| Crystal | Symmetry | System | Method | Remark | Result |
|---|---|---|---|---|---|
| tetragonal Ag₂MgGeTe₄ | I-42m | - | the study of doping limits (r2SCAN, against HSE06's band edges) | - | upper limit of the Fermi level under n-type doping, measured down from the CBM 0.37 eV; p-type Fermi level limit above Ev 0.00 eV; minimum of the electron and hole doping limits 0.00 eV |
| monoclinic Li₂TiO₃ | - | (13-3) slab | r2SCAN+rVV10 | - | E_surf 1.04 J m-2 |
| rock-salt GaTe | - | (100) slab | r2SCAN+rVV10 | - | work function φ 4.69 eV |
| hexagonal Ti₃GeN₂ | P6₃/mmc | isolated Si solute atom | r2SCAN meta-GGA | - | N-site substitutional solution enthalpy of Si 3.43 eV; enthalpy of solution of Si substituting for N at the solubility limit 3.63 eV; misfit volume of substitutional silicon on the nitrogen sublattice 14.6 Å³ |
| rock-salt ZrN | Fm-3m | neutral N vacancy, N-rich | r2SCAN meta-GGA | - | ΔEf 3.63 eV |
| cubic YPd₃S₄ | Pm-3n | (211) slab | RPBE | - | RPBE adsorption energy of H -0.05 eV; ΔE_OOH* (RPBE) 2.945 eV; RPBE adsorption energy of H relative to that of OOH -2.99 eV |
| triclinic Mn₄Fe₃Ga₂ | P-1 | (001) slab | r2SCAN meta-GGA | - | work function φ 4.20 eV |
| orthorhombic IrB₂ | Pmmn | (110) slab | r2SCAN meta-GGA | - | work function φ 4.87 eV |
| orthorhombic LiTi₂N₃ | Immm | - | r2SCAN meta-GGA | - | formation energy from the elements -1.61 eV atom⁻¹ |
| orthorhombic In₄As₃P | Pmm2 | start: r²SCAN | GW (G0W0 from r2SCAN) | - | calculated VBM–CBM gap 0.57 eV |
| Sc16AlGe15O56 | R-3m | - | HSE06 hybrid DFT | - | calculated VBM–CBM gap 0.00 eV |
| 1T-ZrSe2 | P-3m1 | (0001) surface | the study of adsorption in HSE06 (starting from r2SCAN+rVV10's structures) | at this coverage | H adsorption energy (HSE06) 1.17 eV |
| tetragonal ZrTe₄ | P4/mcc | - | r2SCAN meta-GGA | - | bulk modulus 28 GPa |
| rhombohedral MgGe(BO₃)₂ | R-3 | - | r2SCAN meta-GGA | - | atomic volume 8.7 A^3/atom |
| BaPdGa2Ge | I4mm | (112) surface | r2SCAN meta-GGA | on the Ge side of (112), O next to Ba, H to Ge | r2SCAN H₂O(g) dissociative chemisorption barrier 0.08 eV; r2SCAN E_act for H₂O_ads dissociation 0.92 eV; r2SCAN transition-state energy for H₂O dissociation 0.083 eV |
| triclinic Ca₁₆AlMo₁₅O₄₈ | P-1 | - | r2SCAN+U | the magnetic order is undecided | net spin moment 0.04 Bohr magnetons per atom |
| tetragonal Hf₂Si | I4/mcm | (111) slab | DFT (PBEsol) | - | E_surf 2.49 J m-2 |
| tetragonal Cu₂InGaTe₄ | I-4 | neutral Cu vacancy defect (Vac_Cu) | r2SCAN+rVV10 | - | change in net magnetic moment per vacancy 0.00 μB |
| monoclinic Bi₄O₃(BO₃)₂ | P2₁/c | - | r2SCAN+rVV10 | - | net spin moment 0.00 Bohr magnetons per atom |
| 1T-CrSe₂ | - | - | optB86b-vdW | the magnetic order is undecided | net spin moment 0.73 Bohr magnetons per atom |
| hexagonal AcPdSi | P6₃/mmc | - | r2SCAN meta-GGA | - | formation energy from the elements -0.93 eV atom⁻¹ |
| orthorhombic Sr₃Pd₄In₄ | Immm | - | RPBE | - | RPBE adsorption energy of H -0.18 eV |
| orthorhombic Zr₂TiN₃ | Immm | - | r2SCAN meta-GGA | - | D_calc 6.68 g/cm^3; signed distance to the hull of all other phases (positive above) 64 meV atom⁻¹; energy of cohesion 6.95 eV atom⁻¹; density of states at the Fermi level 0.38 per eV per atom |
| monoclinic MgRuO₄ | P2/c | (111) slab | r2SCAN meta-GGA | - | E_surf 0.86 J m-2 |
| rhombohedral Nd₂Zn₂Te | R-3m | (01-15) slab | r2SCAN meta-GGA | on (01−15), next to Nd and Zn | r2SCAN E_act for H₂_ads dissociation 0.20 eV; r2SCAN H₂(g) dissociative chemisorption barrier 0.072 eV; H₂ dissociated-state energy with the fragments next to each other (r2SCAN meta-GGA) -1.57 eV; r2SCAN transition-state energy for H₂ dissociation 0.07 eV |
| tetragonal Ti₃Re₂In | P4/mmm | - | r2SCAN meta-GGA | - | atomic volume 16.3 A^3/atom |
| cubic LaY₃O₆ | Ia-3 | (111) slab | r2SCAN meta-GGA | - | E_surf 0.93 J m-2 |
| ZrMoC2 | P63/mmc | - | r2SCAN meta-GGA | - | atomic volume 11.4 A^3/atom |
| K2Pt3SnSe6 | R-3m | - | HSE06 hybrid DFT | - | calculated smallest valence-to-conduction band separation at the same k-point 1.57 eV; calculated band gap with SOC 1.55 eV |
| orthorhombic YNiO₃ | Pnma | (010) slab | r2SCAN meta-GGA | - | E_surf 1.52 J m-2 |
| triclinic Mg₇SnSb₈F₄₀ | P1 | - | r2SCAN meta-GGA | - | shear modulus G 23 GPa; Young's modulus E 58 GPa |
| rhombohedral SeF₆ | R-3 | - | HSE06+D3 | - | calculated smallest valence-to-conduction band separation at the same k-point 7.53 eV; D_calc 3.12 g/cm^3; signed distance to the hull of all other phases (positive above) -452 meV atom⁻¹ |